{"compound": "PtNi3Si5", "space_group": "P3m1", "system": "neutral point defect Va_{Ni} (next to 4 Si), supercell size: 36 atoms", "method": "HSE06", "density of states within about 0.4 eV of the Fermi energy [states/eV per atom]": 0.219}
{"compound": "Ir2RhCoAl4", "space_group": "R-3m", "method": "HSE06", "density of states within about 0.4 eV of the Fermi energy [states/eV per atom]": 0.261}
{"compound": "WAl5", "space_group": "P-1", "system": "neutral point defect W_{Al} (next to 9 Al and 3 W), supercell size: 36 atoms", "method": "PBEsol", "density of states within about 0.4 eV of the Fermi energy [states/eV per atom]": 0.285}
{"compound": "LaPd4Ga", "space_group": "Cmmm", "method": "HSE12s", "density of states within about 0.4 eV of the Fermi energy [states/eV per atom]": 0.291, "GH [GPa]": 41.72, "E_VRH [GPa]": 112.7, "Poisson's ratio νH in the Hill approximation": 0.350}
{"compound": "Mg14InBi", "space_group": "P4/mmm", "system": "neutral point defect Va_{Mg} (site 5 of 5), supercell size: 32 atoms", "method": "r2SCAN+D3(BJ)", "density of states within about 0.4 eV of the Fermi energy [states/eV per atom]": 0.387}
{"compound": "Ta6NbMo", "space_group": "Cmmm", "system": "neutral point defect C_{i}, supercell size: 32 atoms", "method": "r2SCAN+SOC", "density of states within about 0.4 eV of the Fermi energy [states/eV per atom]": 1.048}
{"compound": "VPdS2", "space_group": "P-6m2", "system": "neutral point defect Va_{Pd}, supercell size: 36 atoms", "method": "vdW-DF2", "density of states within about 0.4 eV of the Fermi energy [states/eV per atom]": 0.675}
{"compound": "BaCaAu10", "space_group": "Pmmm", "method": "rMS-RPBEl", "density of states within about 0.4 eV of the Fermi energy [states/eV per atom]": 0.354}
{"compound": "Pt5Se8Te2", "space_group": "P-1", "method": "BEEF-vdW", "density of states within about 0.4 eV of the Fermi energy [states/eV per atom]": 0.237}
{"compound": "TaMo", "space_group": "P4/nmm", "system": "neutral point defect Va_{Mo} (14-fold site), supercell size: 32 atoms", "method": "r2SCAN", "density of states within about 0.4 eV of the Fermi energy [states/eV per atom]": 0.780}
{"compound": "Sn3Si7", "space_group": "Imm2", "system": "point defect Bi_{Si} (site 1 of 7), 1 out of 21", "method": "PBEsol", "remark": "doubtful: it relaxed to a cell whose proportions differ from the given one's by over 8%", "density of states within about 0.4 eV of the Fermi energy [states/eV per atom]": 0.177}
{"compound": "NiAs-type IrSb", "system": "point defect Cu_{Ir}, 1 out of 24", "method": "HSE06", "density of states within about 0.4 eV of the Fermi energy [states/eV per atom]": 0.356}
{"compound": "BaZrP2", "space_group": "R-3m", "system": "neutral Ba vacancy, 28-atom cell", "method": "TM", "density of states within about 0.4 eV of the Fermi energy [states/eV per atom]": 0.359}
{"compound": "MoAl5", "space_group": "R-3c", "system": "point defect Zn_{Mo}, dopant: Zn, 25%", "method": "vdW-DF3-opt1", "density of states within about 0.4 eV of the Fermi energy [states/eV per atom]": 0.368}
{"compound": "TaPt2", "space_group": "Immm", "system": "neutral point defect H_{i}, supercell size: 27 atoms", "method": "AM05", "density of states within about 0.4 eV of the Fermi energy [states/eV per atom]": 0.494}
{"compound": "Zr8Ga4CN3", "space_group": "P-3m1", "system": "neutral Zr vacancy (site 4 of 4), 48-atom cell", "method": "HSE06", "density of states within about 0.4 eV of the Fermi energy [states/eV per atom]": 0.289}